According to r²SCAN+D3(BJ), a nanosheet of PtSSe [P2₁/m] (1 layer) has a mean NN distance of 2.424 Å, a thickness excluding van der Waals radii of 2.666 Å, a cell length a of 3.603 Å and a length of lattice vector b of 6.245 Å.

At the DFT (r2SCAN) level, Y₂Sc₃InN₆ [C2/m] shows a volume per atom of 12.7 Å³/atom.